Calculated properties

tetragonal Mg2SeTe [I-42d] / PET-OMAD-S (machine-learned potential) / lowest optical phonon at the zone centre (negative if imaginary) 50.95 cm⁻¹
stannite silver zinc tin sulfide / r2SCAN / lowest optical phonon at the zone centre (negative if imaginary) 44.23 cm⁻¹
tetragonal LaPdGeC [P4/nmm] / MACE-MPA-0 (machine-learned potential) / lowest optical phonon at the zone centre (negative if imaginary) 61.04 cm⁻¹
Ca4GeTe5 [I4/mmm] / PBEsol / lowest optical phonon at the zone centre (negative if imaginary) -101.5 cm⁻¹
tetragonal CaZnAsF [P4/nmm] / PBEsol (remark: doubtful) / lowest optical phonon at the zone centre (negative if imaginary) 81.99 cm⁻¹ / mean electronic relative permittivity 9.110 / long-wavelength refractive index (mean over directions) 3.018
rhombohedral Hf2BTe [R-3m] / r2SCAN / lowest optical phonon at the zone centre (negative if imaginary) 110.3 cm⁻¹ / resistivity from phonons at 300 K (in the basal plane) 20.69 μΩ cm / resistivity from phonons at 300 K (along c) 180.5 μΩ cm / electron-phonon coupling constant λ 0.425 / electrons' mean free path at 300 K 6.215 nm
rhombohedral KIBr2 [R-3m] / SevenNet-l3i5 (machine-learned potential) / lowest optical phonon at the zone centre (negative if imaginary) 45.71 cm⁻¹
hexagonal BaMgPH [P63mc], -1% biaxial strain in the (0001) plane / HSE06 / lowest optical phonon at the zone centre (negative if imaginary) 68.22 cm⁻¹
hexagonal nitrogen [P63/mmc], +4.5% uniaxial strain along [11-20] / HSE06+D3 / lowest optical phonon at the zone centre (negative if imaginary) -48.84 cm⁻¹
rhombohedral Ga5P3Sb2 [R3m], on the lattice of In5P3Sb2 / r2SCAN / lowest optical phonon at the zone centre (negative if imaginary) 38.76 cm⁻¹
NaHf2N3 [P-3m1] / r2SCAN / lowest optical phonon at the zone centre (negative if imaginary) 68.83 cm⁻¹
wurtzite magnesium selenide, -4.5% biaxial strain in the (10-10) plane / HSE06 / lowest optical phonon at the zone centre (negative if imaginary) 54.78 cm⁻¹
wurtzite magnesium telluride, -1% uniaxial strain along [11-20] / HSE06 / lowest optical phonon at the zone centre (negative if imaginary) 40.72 cm⁻¹
hexagonal BaCdOSe [P63mc] / PBEsol / lowest optical phonon at the zone centre (negative if imaginary) 39.78 cm⁻¹ / mean electronic relative permittivity 5.702 / long-wavelength refractive index (mean over directions) 2.388 / birefringence (extraordinary less ordinary index) -0.288
cubic germanium(IV) fluoride [I-43m] / rVV10 / lowest optical phonon at the zone centre (negative if imaginary) 127.5 cm⁻¹
orthorhombic Ga3AlAsSb3 [Pmm2] / r2SCAN / lowest optical phonon at the zone centre (negative if imaginary) 57.15 cm⁻¹
monoclinic molybdenum diphosphide [C2/m], +3% biaxial strain in the (001) plane, other dimensions held / r2SCAN / lowest optical phonon at the zone centre (negative if imaginary) 172.6 cm⁻¹
rhombohedral In3AlP4 [R3m], on the lattice of In3AlAs4 / r2SCAN / lowest optical phonon at the zone centre (negative if imaginary) 49.53 cm⁻¹
Y2O2S [C2/c] / r2SCAN / lowest optical phonon at the zone centre (negative if imaginary) 80.43 cm⁻¹ / mean electronic relative permittivity 4.813 / long-wavelength refractive index (mean over directions) 2.194 [lab value: Y2O2S (P-3m1): refractive index 2.15]
tetragonal Cu2InGaS4 [I-4] / PBEsol / lowest optical phonon at the zone centre (negative if imaginary) 76.05 cm⁻¹ / mean lattice thermal conductivity at 300 K 10.08 W/(m K) / lattice thermal conductivity across the c axis at 300 K 10.05 W/(m K) / lattice thermal conductivity along the c axis at 300 K 10.14 W/(m K) / mean lattice thermal conductivity at 300 K with a single isotope of each element 10.14 W/(m K)
monoclinic BeMn4Se2Te3 [Cm], on the lattice of BeCd4Se2Te3 / HSE06 / lowest optical phonon at the zone centre (negative if imaginary) 41.90 cm⁻¹
Br3F [Cmc21], at 6 GPa / rVV10 / lowest optical phonon at the zone centre (negative if imaginary) 22.48 cm⁻¹
Mo3WN2 [Pmm2] / PET-OMat-S (machine-learned potential) / lowest optical phonon at the zone centre (negative if imaginary) 118.1 cm⁻¹
WMo2S2Se4 [Cm], -1.2% uniaxial strain along [010] / rVV10 / lowest optical phonon at the zone centre (negative if imaginary) 89.45 cm⁻¹